Calculated properties

r2SCAN+rVV10 gives GaMe3 adsorbed on AlN(10-10), with one NH2 on each top Al and one H on each top N (undissociated, 1.08 molecules/nm²) a length of the shortest adsorbate-to-surface Ga-N bond of 2.14 Å and a maximum adsorption-induced Ga–C bond length change of 0.037 Å.